DFT results

amorphous WO3 surface bearing 4.1 OH groups per square nanometer, a model of the native oxide on W metal, reaction O-H* + HfCp2Me2 → O-Hf(C5H5)2Me* + CH4 (HfCp2Me2 = bis(cyclopentadienyl)dimethylhafnium), cell footprint 1.46 nm², gas pressure set to 10 Pa | transition-state theory on HSE06-D3(BJ)//r²SCAN+rVV10 (remark: r2SCAN+rVV10 missed its lab check on sticking probabilities; a lower path may exist; one patch of a glass that a learned potential made) | log10 of the reverse rate constant in s⁻¹ (250 °C) -11.6 | log10 of the reaction probability per collision (250 °C) 0.0
InGaZnO4 (IGZO) in No. 10, Os on the Ga site, Ga and Zn ordered in rows, charge +3, spin 1, about Cs symmetry, nucleus: Ga with 4 O at 1.83 to 1.93 Å, 3.28 Å from the atom with the most spin | r²SCAN on HSE06 geometries (remark: the isotropic part lacks core polarization; in a test radical the isotropic part was over 25% off the all-electron value) | isotropic ⁶⁹Ga hyperfine coupling a 21.5 MHz | axial ⁶⁹Ga hyperfine coupling b (A∥ = a + 2b) 1.64 MHz
unsupported (100) nanosheet comprising 6 cationic layers of m-Hf0.5Zr0.5O2 (P21/c), Hf/Zr alternating plane by plane, εxx = εyy = +1.5%, unpassivated | r²SCAN on r²SCAN+rVV10 geometries (remark: not checked against measurements) | surface energy (mean of both faces, relative to the equally strained crystal) 1.78 J/m2 | energy relative to the bulk monoclinic (P21/c) phase without strain 536.5 meV per cation | energy of the equally strained crystal that it was cut from relative to the bulk monoclinic (P21/c) phase without strain 12.9 meV per cation | magnitude of the difference between its faces' vacuum levels 0.00 eV
bare (111) face of copper, reaction [C6H8]H* + RuO4 → [C6H8]ORuO2(OH)* at a full inhibitor layer of 1-hexyne (bound by BuCCH → C6H9* + ½ H2; 6.1 per nm²), surface cell area 1.48 nm² | rev-vdW-DF2//r²SCAN+rVV10 (remark: not checked against measurements; an unconfirmed saddle; the adsorbed precursor is ionized, so this holds only at about one per cell) | activation barrier (from the adsorbed state) 1.29 eV